O vacancy with added N near the amorphous HfO2/amorphous InGaZn4O7 interface, depth in a-InGaZn4O7 = 0.9 Å, relative to interface 2; r2SCAN (remark: one site in one model; a metastable level in HSE06; the glass itself may hold the carrier; includes a wider rearrangement of the stack; the same calculation in HSE06 missed its lab check); transition level above valence band of amorphous InGaZn4O7 (+3/+2): 1.06 eV; transition level above valence band of amorphous InGaZn4O7 (+1/0): 1.21 eV
lanthanum disilicide (LaSi2) (#141), hop of a host Si atom into an adjacent Si vacancy, 2.44 Å hop along (-0.5, 0, 0.08) in fractional coordinates; PBEsol + a wind-force scattering model (remark: the same calculation in r2SCAN missed its lab check; its sign is often wrong in transition metals); electron-wind coefficient K, the wind's effective charge times the resistivity (negative if pushed along the electron flow) (current along the jump): -185 μΩ cm
gas-phase DEA reaction MnI(CO)2 + e⁻ → Mn(CO)2⁻ + I; CCSD(T)//ωB97X-D3(BJ) (remark: not checked against measurements; a ground state's spin is unsure); thermochemical threshold energy at 0 K: 2.43 eV
an isolated pair of neutral Li and Cr atoms, lowest electronic state found, relative to the separate atoms; scalar-relativistic PBE0 (remark: not checked against measurements); interaction energy (2.2 Å apart): -0.441 eV